formula, case, functional, remark, ΔEB(Si 2p) relative to the same atom in the defect-free system [eV]
SiO2 on Si(001) (model 3), "Si atom (bonded to 2 O at 1.65 Å, 1 B at 1.98 Å and 1 Si at 2.41 Å; bonded to the added B; 0.5 Å into the amorphous SiO2 from the interface) at a Si dangling bond (backed by three Si, a centre of the Pb family) with B in place of the Si (charge 0; 1.2 Å into the Si from the interface) in a stack", r2SCAN ΔSCF on HSE06 geometries, atoms' shifts narrowly missed their lab check; one small model of the interface; the frozen core made Si's shifts 12% too large in test molecules, -0.08